Computed values

compound & system & theory & remark & result \\
\hline
gaseous SnH3(NHtBu)⁻ & doublet, anion of: (tert-butylamido)trihydridotin & ωB97X-D3(BJ) & the ion is at best metastable & Hirshfeld charge on the Sn atom -0.01 e; least positive Hirshfeld charge on one lone H on the central Sn -0.21 e; most positive Hirshfeld charge on one lone H on the central Sn -0.16 e; Hirshfeld charge on the tert-butylamido ligand -0.46 e; Hirshfeld spin population on the Sn atom 0.50; lowest Hirshfeld spin population on one lone H on the central Sn 0.01 \\
gaseous SnCl3(dmae)⁻ & doublet, anion of: trichloro(2-dimethylaminoethoxo)tin & ωB97X-D3(BJ) & - & Hirshfeld charge on the Sn atom 0.39 e; least positive Hirshfeld charge on one Cl atom -0.37 e; most positive Hirshfeld charge on one Cl atom -0.34 e; Hirshfeld charge on the 2-dimethylaminoethoxo ligand -0.31 e; Hirshfeld spin population on the Sn atom 0.45; lowest Hirshfeld spin population on one Cl atom 0.11 \\
gaseous SnCl2(NEtMe) & name: dichloro(ethylmethylamido)tin & ωB97X-D3(BJ) & - & Hirshfeld charge on the Sn atom 0.32 e; least positive Hirshfeld charge on one Cl atom -0.30 e; most positive Hirshfeld charge on one Cl atom -0.28 e; Hirshfeld charge on the ethylmethylamido ligand 0.26 e; Hirshfeld spin population on the Sn atom 0.01; lowest Hirshfeld spin population on one Cl atom 0.00 \\
gaseous SnMeF2⁻ & singlet, anion of: difluoro(methyl)tin & ωB97X-D3(BJ) & - & Hirshfeld charge on the Sn atom 0.12 e; Hirshfeld charge on the methyl ligand -0.30 e; Hirshfeld charge on each F atom -0.41 e \\
gaseous SnClBr3⁻ & doublet, anion of: tribromochlorotin & ωB97X-D3(BJ) & - & Hirshfeld charge on the Sn atom 0.30 e; Hirshfeld charge on the Cl atom -0.30 e; least positive Hirshfeld charge on one Br atom -0.35 e; most positive Hirshfeld charge on one Br atom -0.30 e; Hirshfeld spin population on the Sn atom 0.34; Hirshfeld spin population on the Cl atom 0.06 \\
gaseous SnCl(NH2) & name: amidochlorotin & ωB97X-D3(BJ) & - & Hirshfeld charge on the Sn atom 0.43 e; Hirshfeld charge on the Cl atom -0.28 e; Hirshfeld charge on the amido ligand -0.15 e \\
gaseous Sn(dmamp) & name: (1-dimethylamino-2-methyl-2-propoxo)tin & ωB97X-D3(BJ) & - & Hirshfeld charge on the Sn atom 0.08 e; Hirshfeld charge on the 1-dimethylamino-2-methyl-2-propoxo ligand -0.08 e; Hirshfeld spin population on the Sn atom 0.84; Hirshfeld spin population on the 1-dimethylamino-2-methyl-2-propoxo ligand 0.16 \\
gaseous SnHEt & name: ethylhydridotin & ωB97X-D3(BJ) & - & Hirshfeld charge on the Sn atom 0.31 e; Hirshfeld charge on the lone H on the central Sn -0.14 e; Hirshfeld charge on the ethyl ligand -0.17 e \\